Calculated properties

| Compound | Symmetry | Case | Theory | Remark | a_iso(²⁷Al) [MHz] | Axial part b of the aluminum-27 hyperfine interaction (A∥ = A_iso + 2b) [MHz] |
|---|---|---|---|---|---|---|
| diamond cubic Si | Fd-3m | Al on Si's site next to Au on Si's site, charge -1, spin 1/2, about Cs symmetry, nucleus: Al with 3 Si at 2.43 to 2.44 Å and 1 Au at 2.53 Å, part of the defect, 3.77 Å from the atom with the most spin | HSE06 | the isotropic part lacks core polarization | -11.3 | -0.71 |